Calculated properties

ordered Ga₀.₃₇₅Al₀.₆₂₅P₀.₂₅As₀.₇₅ (space group R3m, rhombohedral), Mg_{Al} (site 4 of 5), 1 in 15 by hybrid DFT (HSE06) (remark: doubtful: it includes the strain energy of another functional's geometry) -> ΔE_sub 1.27 eV